Crystal & Symmetry & System & Theory & Remark & Formation energy with the Fermi level at midgap [eV] \\
\hline
Janus SnSeS & P3m1 & N on Se's site, in the growth that favours it most & r2SCAN+rVV10 with HSE06 band edges & - & 3.10 \\
24R-carborundum & - & Si-site vacancy, 3a (0, 0, 0.71), allowed μ$_i$ giving the lowest defect ΔH$_f$ & r2SCAN with HSE06 band edges & - & 6.03 \\
HfS$_2$ (hafnium disulphide) & Fd$\bar{3}$m, #227 & interstitial H, under the most favorable growth conditions for the defect & r2SCAN with HSE06 band edges & - & 0.55 \\
Ag$_3$BO$_3$ (silver(I) orthoborate) & R$\bar{3}$c, #167 & Ag-site vacancy, host decomposition products as atomic reservoirs & r2SCAN with HSE06 band edges & further charges may be stable & 0.89 \\
AgMnO$_4$ (silver(I) permanganate) & P2$_1$/c, #14 & Mn interstitial, host decomposition products as atomic reservoirs & r2SCAN with HSE06 band edges & - & 2.11 \\
ordered MgSn$_{0.5}$Si$_{0.5}$P$_2$ & I$\bar{4}$, #82 & Si-site Al, under the most favorable growth conditions for the defect & r2SCAN with HSE06 band edges & further charges may be stable & 0.55 \\
MgTe2O5 & Pbcn & interstitial Te, in the growth that favours it most & r2SCAN with HSE06 band edges & further charges may be stable & 4.04 \\
Tl3VSe4 & I-43m & interstitial H, in the growth that favours it most & r2SCAN+rVV10 with HSE06 band edges & - & 1.40 \\
AlAuTe$_2$ & Ibam, #72 & Al-site Si, under the most favorable growth conditions for the defect & r2SCAN+rVV10 with HSE06 band edges & - & 0.67 \\
CdCN$_2$ (cadmium carbodiimide) & R$\bar{3}$m, #166 & N-site vacancy, host decomposition products as atomic reservoirs & r2SCAN with HSE06 band edges & - & 1.51 \\
Al$_2$Si$_2$O$_7$ & C2/m, #12 & interstitial H, under the most favorable growth conditions for the defect & r2SCAN with HSE06 band edges & The perfect crystal gains by a distortion that a defect or a carrier set off in another calculation, so it is probably unstable at 0 K, and these numbers are for the undistorted form & 0.75 \\
CuAu-ordered copper aluminum sulfide & - & S-site F, under the most favorable growth conditions for the defect & r2SCAN with HSE06 band edges & - & 2.21 \\
Zn$_3$Ag$_2$F$_8$ & C2/m, #12 & F-site S, most favourable growth environment for this defect, position 4i, (x, y, z) = (0.1, 0, 0.67) & r2SCAN with HSE06 band edges & further charges may be stable & 1.63 \\
ZnMg$_2$Te$_3$ & Cc, #9 & Te-on-Zn antisite, under the most favorable growth conditions for the defect & r2SCAN+rVV10 with HSE06 band edges & - & 1.79 \\
InBiTe$_2$ & R3m, #160 & Bi-site Pm, under the most favorable growth conditions for the defect & r2SCAN+rVV10 with HSE06 band edges & The perfect crystal gains by a distortion that a defect or a carrier set off in another calculation, so it is probably unstable at 0 K, and these numbers are for the undistorted form & 0.05 \\
Al$_2$Ca$_3$N$_4$ & C2/c, #15 & Al interstitial, under the most favorable growth conditions for the defect & r2SCAN with HSE06 band edges & - & 3.24 \\